- Bi1 Pt6 Zn1 in P4/mmm, tetragonal: r2SCAN meta-GGA ⟨V_Bader⟩(Pt) 17.2 Å3, ⟨V_Bader⟩(Zn) 9.9 Å3, ⟨V_Bader⟩(Bi) 16.3 Å3
- AgGaP2Se6 in P-31c: r²SCAN+rVV10 ⟨V_Bader⟩(Ag) 19.3 Å3, ⟨V_Bader⟩(Ga) 12.6 Å3, ⟨V_Bader⟩(P) 15.2 Å3, ⟨V_Bader⟩(Se) 28.9 Å3
- Ga1 Ir1 Mn1 Pt1 in I-4m2, tetragonal: r2SCAN meta-GGA ⟨V_Bader⟩(Mn) 9.6 Å3, ⟨V_Bader⟩(Ir) 18.5 Å3, ⟨V_Bader⟩(Pt) 18.2 Å3, ⟨V_Bader⟩(Ga) 10.7 Å3
- In12 Sc1 Y3 in P4/mmm, tetragonal: r2SCAN meta-GGA ⟨V_Bader⟩(Y) 17.2 Å3, ⟨V_Bader⟩(Sc) 13.4 Å3, ⟨V_Bader⟩(In) 26.7 Å3
- B12 C2 Sc1 in Imma, orthorhombic: r2SCAN meta-GGA ⟨V_Bader⟩(Sc) 9.9 Å3, ⟨V_Bader⟩(B) 6.3 Å3, ⟨V_Bader⟩(C) 11.7 Å3
- Ac3 N4 Np1 in Pmn2_1, orthorhombic: r2SCAN meta-GGA ⟨V_Bader⟩(Ac) 27.1 Å3, ⟨V_Bader⟩(Np) 24.6 Å3, ⟨V_Bader⟩(N) 20.1 Å3
- Ir1 Mn1 Nb1 Ru1 in F-43m, cubic: r2SCAN meta-GGA ⟨V_Bader⟩(Nb) 12.2 Å3, ⟨V_Bader⟩(Mn) 10.4 Å3, ⟨V_Bader⟩(Ru) 17.2 Å3, ⟨V_Bader⟩(Ir) 20.4 Å3
- Ga1 La1 Si2 in P-3m1, trigonal: r2SCAN meta-GGA ⟨V_Bader⟩(La) 22.9 Å3, ⟨V_Bader⟩(Ga) 18.1 Å3, ⟨V_Bader⟩(Si) 22.8 Å3
- Ag2 Mg2 Rh1 in Cmmm, orthorhombic: r2SCAN meta-GGA ⟨V_Bader⟩(Mg) 5.6 Å3, ⟨V_Bader⟩(Rh) 26.6 Å3, ⟨V_Bader⟩(Ag) 24.0 Å3
- Nb5 Pt4 Zn1 in P4/mmm, tetragonal: r2SCAN meta-GGA ⟨V_Bader⟩(Nb) 13.8 Å3, ⟨V_Bader⟩(Pt) 19.1 Å3, ⟨V_Bader⟩(Zn) 15.3 Å3
- As1 Ge1 Na1 O5 in C2/c, monoclinic: r2SCAN meta-GGA ⟨V_Bader⟩(Na) 7.8 Å3, ⟨V_Bader⟩(Ge) 6.1 Å3, ⟨V_Bader⟩(As) 7.4 Å3, ⟨V_Bader⟩(O) 13.4 Å3
- Am1 Ce3 O16 V4 in P-4m2, tetragonal: r²SCAN+U ⟨V_Bader⟩(Ce) 16.9 Å3, ⟨V_Bader⟩(Am) 17.4 Å3, ⟨V_Bader⟩(V) 7.5 Å3, ⟨V_Bader⟩(O) 15.9 Å3
- O6 Re1 Sr3 in P2_1/c, monoclinic: r2SCAN meta-GGA ⟨V_Bader⟩(Sr) 16.6 Å3, ⟨V_Bader⟩(Re) 9.3 Å3, ⟨V_Bader⟩(O) 14.6 Å3
- C13H10Ag3As2NO5 in P-1, triclinic: r²SCAN+rVV10 ⟨V_Bader⟩(Ag) 20.0 Å3, ⟨V_Bader⟩(C) 11.7 Å3, ⟨V_Bader⟩(As) 9.2 Å3, ⟨V_Bader⟩(O) 15.2 Å3, ⟨V_Bader⟩(N) 17.2 Å3, ⟨V_Bader⟩(H) 6.2 Å3
- Ge1 N1 Te1 in Cm, monoclinic: r²SCAN+rVV10 ⟨V_Bader⟩(Ge) 29.9 Å3, ⟨V_Bader⟩(N) 20.2 Å3, ⟨V_Bader⟩(Te) 37.4 Å3
- CaScGa in Pnma: r2SCAN meta-GGA ⟨V_Bader⟩(Ca) 15.9 Å3, ⟨V_Bader⟩(Sc) 15.2 Å3, ⟨V_Bader⟩(Ga) 43.6 Å3